Calculated properties

compound, space group, case, method, remark, result
aluminum nitride, P6_3mc, "Al-site Sn at an a+c mixed threading dislocation (TMD), Burgers vector b = 1/3⟨11-23⟩, ξ ∥ [0001], glide plane (1-100), most stable core structure found, defect spacing of 10.0 Å along the dislocation line", r²SCAN, -, "distance between tin and its closest atom in the bulk, charge +1 2.03 Å; Löwdin charge of Sn in the bulk, charge state +1 1.47 e"
carbon, Fd-3m, "Sn_C at the 30° Shockley partial, Burgers vector 1/6⟨112⟩, line along ⟨110⟩, glide plane (111), core structure: glide set, with its core atoms paired along the line, one defect per 10.1 Å of line", r²SCAN, -, "distance between tin and its closest atom in the bulk, charge 0 1.88 Å; Löwdin charge of Sn in the bulk, charge state 0 1.38 e; V_rel in bulk (charge state 0) 17.1 Å³"
Sn atom inserted into amorphous HfO2, -, "total cell charge +2, mean over cells of the lowest-energy site", r²SCAN, this method missed its lab check; a learned potential made the glass, distance between Sn and the closest atom 2.09 Å